At the r²SCAN-D4/SMD//B3LYP-D4 with no outer waters level, the aqueous conversion of [Si(OH)3(H2O)2]⁺ (trigonal bipyramidal, singlet) to [Si(OH)3(H2O)]⁺ (tetrahedral, singlet) (balanced by liquid water) (remark: not checked against measurements) shows a standard Gibbs energy change at 25 °C of 9.7 kJ/mol.
According to PBE0-D3(BJ)/SMD//B3LYP-D4 with no outer waters, the aqueous conversion of [Nb(O2)2(OH)(H2O)3] (distorted dodecahedral, singlet, ligand bound by 4 O) to [Nb(HO2)(O2)(OH)2(H2O)] (pentagonal bipyramidal, singlet, ligand bound by 3 O and 1 OH, protonated at coordinated O) (balanced by liquid water; ligand, in any protonation state: peroxide) (remark: not checked against measurements) has a standard Gibbs energy change at 25 °C of -6.3 kJ/mol.
According to PBE0-D3(BJ)/SMD//B3LYP-D4 with no outer waters, the aqueous conversion of [Ni(C4H3O6)(H2O)3]⁻ (octahedral, triplet, ligand bound by 1 alcohol O and 2 carboxyl O, protonated at alcohol O) to [Ni(C4H4O6)(OH)(H2O)2]⁻ (octahedral, triplet, ligand bound by 1 alcohol OH and 2 carboxyl O, protonated at alcohol O and coordinated alcohol O) (balanced by liquid water; ligand, in any protonation state: L-tartrate) (remark: not checked against measurements) has a standard Gibbs energy change at 25 °C of 7.7 kJ/mol.
According to ωB97M-V/SMD//B3LYP-D4 with no outer waters, the aqueous conversion of [Cu(NO3)2(H2O)4] (octahedral, doublet, ligand bound by 2 O) to [Cu(NO3)2(H2O)2] (square planar, doublet, ligand bound by 2 O) (balanced by liquid water; ligand, in any protonation state: nitrate) (remark: not checked against measurements) has a standard Gibbs energy change at 25 °C of -0.6 kJ/mol.